Computed values

crystal; case; theory; remark; standard Gibbs free energy change at 25 °C [kJ mol⁻¹]
aqueous conversion of [Bi(NH3)4(H2O)4]³⁺ (distorted dodecahedral, singlet) to [Bi(NH3)4(H2O)]³⁺ (square pyramidal, singlet); equation balanced using liquid H2O; PBE0-D3(BJ)/SMD//B3LYP-D4 with no outer waters; not checked against measurements; -6.2
aqueous conversion of [In(C5H7O2)(H2O)4]²⁺ (octahedral, singlet, ligand bound by 2 carbonyl O) to [In(C5H7O2)(H2O)5]²⁺ (capped trigonal prismatic, singlet, ligand bound by 2 carbonyl O); "balanced by liquid water; ligand, in any protonation state: acetylacetonate"; r²SCAN-D4/SMD//B3LYP-D4 with no outer waters; "not checked against measurements; a structure keeps a stray imaginary mode"; 11.8
the aqueous conversion of [TaF(OH)4(H2O)] (octahedral, singlet) to [TaOF(OH)2(H2O)2] (octahedral, singlet); balanced by liquid water; r²SCAN-D4/SMD//B3LYP-D4 with no outer waters; not checked against measurements; 7.5
aqueous conversion of [Cu(NO3)(OH)(H2O)3] (square pyramidal, doublet, ligand bound by 1 O) to [Cu(NO3)(OH)(H2O)2] (square planar, doublet, ligand bound by 1 O); "balanced by liquid water; ligand, in any protonation state: nitrate"; r²SCAN-D4/SMD//B3LYP-D4 with no outer waters; not checked against measurements; 4.9